First-principles data

Task: estimate the TASK on r2SCAN geometries result for heavily doped ZnTe (F-43m) with 3.12% substitution of Zn by Cu ([Cu] = 5.6×10²⁰ cm⁻³) (periodic array of neutral dopants, at the undoped r2SCAN+rVV10 lattice, no spin-orbit coupling) (remark: not checked against measurements).
Answer: ⟨E⟩ of the spin-majority Cu d level in the valence band w.r.t. the valence band top -0.47 eV, bottom of the majority-spin Cu d level in the valence band (above the valence band edge) -0.71 eV, majority-spin Cu d level top in the VB, measured from the VBM -0.26 eV, occupation of the Cu d state in the valence band, majority-spin channel 100 % and share on Cu of the majority-spin Cu d level in the valence band 31 %